DFT results

Within r²SCAN on r²SCAN+rVV10 geometries, the adsorbed product of the step O-H* + Ta(NMe2)5 → O-Ta(NMe2)4* + HNMe2 on amorphous HfO2 bearing 6.7 OH groups per square nanometer (coverage 0.84 per nm²) (remark: one small patch, and a learned potential made the glass; the product may have lower forms) is found to have a shift of the vacuum level by the adsorbate (relative to the adsorbate-free surface) of -0.53 eV. Tin-site magnesium (Mg_Sn) in rutile SnO2 (P4_2/mnm) (net spin 3 μB at charge +1 and 2 μB at charge 0) was studied in HISS (remark: the same atoms are lower as another defect; the spin is unsure; such values missed their lab check), where its vertical emission energy if radiative (electron capture at charge +1) equals 1.58 eV and its vertical photoionization energy (hole release from charge +1) equals 2.47 eV. Within r²SCAN ΔSCF on r²SCAN+rVV10 geometries, a surface Al atom (bonded to 7 Al, and to C of the adsorbate; 0.3 Å above the adsorbate-free surface's top heavy atom) beside the adsorbed product of the step RuCp2 → Ru(C5H5)* + C5H5* on clean Al(111) (coverage 0.91 per nm²) (remark: its lab check passed, but had no case like this; the product may have lower forms) is found to have a core-level Al 2p3/2 binding energy (from the Fermi level, calibrated to one measured line) of 72.98 eV, a core-level Al 2p3/2 binding-energy shift (relative to the substrate's own line) of 0.33 eV, an initial-state part of the Al 2p3/2 shift (relative to the substrate's own line) of 0.37 eV and a final-state (screening) part of the Al 2p3/2 shift (relative to the substrate's own line) of -0.04 eV. Within r²SCAN+rVV10, a gain peak (mostly the bend of OH bonded to two Al; the higher in wavenumber of 2 such) in the infrared difference spectrum (after less before, reacting groups only, field normal to the surface, 20 cm-1 line width) of the step O-H* + HfCl4 → O-HfCl3* + HCl on amorphous Al2O3 slab bearing 7.2 OH per square nanometer of surface (1.1 nm² cell) (remark: not checked against measurements; one small patch, and a learned potential made the glass; other bonds also changed, which the equation doesn't show; the product may have lower forms) is found to have an infrared intensity gained (per cell, as that of one line of the same height) of 5.2 km/mol. Within RPBE, an ordered substitutional alloy with Si occupying 1/16 of the Mo sites in Mo (Im-3m) (neutral Mo15Si cell of symmetry Pm-3m, in tension along [100], other stresses relaxed) (remark: not checked against measurements; earlier instabilities weren't tested) is found to have an ideal tensile strength (first peak of the true stress) of 22.8 GPa, an engineering tensile strain at the peak stress of 12.5 % and a change in the ideal tensile strength from the pure host's of -16.9 %. Within PBEsol on r²SCAN geometries, interstitial La in amorphous Ir45Ta55 (relaxed from the largest voids, mean over sites) (remark: not checked against measurements; a learned potential made the glass; other atoms move most in some hops; some hops end in hardly any well) is found to have a solution energy at the easiest hop's saddle (against bulk La) of 3.90 eV. Within r²SCAN+rVV10, a 6-layer stack of MoS2 in AbA BcB AbA BcB CaC AbA stacking (sites lettered from the bottom, anions in capitals) (remark: not checked against measurements) is found to have a mean electrostatic potential at layer 2's atoms minus layer 1's (from the bottom) of -45.6 mV, an electron transfer upward from layer 1 to layer 2 of 1.69 ×10¹² cm⁻², a mean electrostatic potential at layer 3's atoms minus layer 2's (from the bottom) of 54.4 mV, an electron transfer upward from layer 2 to layer 3 of -1.80 ×10¹² cm⁻², a mean electrostatic potential at layer 4's atoms minus layer 3's (from the bottom) of -55.6 mV and an electron transfer upward from layer 3 to layer 4 of 1.79 ×10¹² cm⁻². An O atom (bonded to 1 Ga and 3 Zn; 3.58 Å from the defect) at an O vacancy (charge +2; the missing O was bonded to 1 Ga and 2 Zn; nearest metals Zn at 2.0 Å, Ga at 2.0 Å, Zn at 2.2 Å, Ga at 3.2 Å and Zn at 3.2 Å) in gallium zinc oxide (amorphous, 1 Ga per 2 Zn) was studied in LAK on r²SCAN geometries (remark: such values missed their lab check; a learned potential made the glass; includes a lasting rearrangement of the glass), where its quadrupole coupling C_Q of ¹⁷O equals 2.90 MHz.